Calculated properties

When Ca3HfTiO7 in I4mm (at 16 GPa) is calculated with PBEsol, the electron effective mass is 0.59 m₀.